At the r²SCAN+rVV10 level, the band of the antisymmetric In-C stretch of CH3 bonded to In (one mode per cell) at the reacting site after the step InMe3 → InMe2* + Me* on ruthenium(0001) carrying a quarter monolayer of oxygen in hcp hollows, (2×2) (supercell cross-section 1.0 nm²) (remark: the product may have lower forms) shows an average bond length for the stretching mode of 2.130 Å and a k_∥ (Cartesian, interatomic, along the bond) of 10.6 eV/Å². According to PBEsol, the band of the antisymmetric Hf-O stretch of OH bonded to Hf (one mode per cell) at the reacting site before the step Hf-O-H* + Ti(OMe)4 → Hf-O-Ti(OMe)3* + MeOH (earlier: HfCl4 binds at O-H and loses Cl as HCl, then H2O replaces the grafted group's Cl with OH, releasing HCl (three times)) on α-cristobalite SiO2(101) surface with 4.9 single silanol groups per nm² (supercell cross-section 1.6 nm²) has an average bond length for the stretching mode of 2.040 Å. At the rev-vdW-DF2 level, the band of the Si-Cl stretch of Cl bonded to Si (mixed with the motion of the slab's own bonds; one mode per cell) at the reacting site after the step BCl3(g) → BCl2* + Cl* (at two bonded surface atoms (bare Si and bare Si)) on Si(110) covered with hydrogen except at the reacting site (supercell cross-section 1.3 nm²) (remark: the product may have lower forms) shows an average bond length for the stretching mode of 2.112 Å. At the rev-vdW-DF2 level, the band of the Hf-O stretch of O bonded to Hf and Mo (mixed with the skeletal bend at Mo bonded to four F and three O; symmetric Mo-F stretch of F bonded to Hf and Mo; one mode per cell) at the reacting site after the step O-MoF5* + H2O → O-MoF4(OH)* + HF (earlier: MoF6 binds at O-H and loses F as HF) on hydroxylated m-HfO2(-111) surface (OH coverage: 2.3 nm⁻² terminal, 2.3 nm⁻² bridging) (supercell cross-section 1.3 nm²) (remark: other bonds also changed, which the equation doesn't show; the product may have lower forms) shows an average bond length for the stretching mode of 2.310 Å.